{"compound": "a-HfO₂ slab with 6.7 surface OH per nm²", "system": "H2O adsorbed on a full inhibitor layer of butanoic acid (bound by nPrCOOH + OH* → C4H7O2* + H2O; 5.0 per nm²), 1.19 nm² supercell", "method": "transition-state theory on HSE06-D3(BJ)//r²SCAN+rVV10", "remark": "r2SCAN+rVV10 missed its lab check on layers' densities and losses; one patch of a glass that a learned potential made", "Arrhenius activation energy of molecular desorption at 250 °C [eV]": 0.65, "log10 of the molecular desorption rate constant in s⁻¹ at 150 °C": 8.9, "log10 of the molecular desorption rate constant in s⁻¹ at 250 °C": 10.4, "log10 of the molecular desorption rate constant in s⁻¹ at 350 °C": 11.4, "log10 of the molecular desorption rate constant in s⁻¹ at 450 °C": 12.0}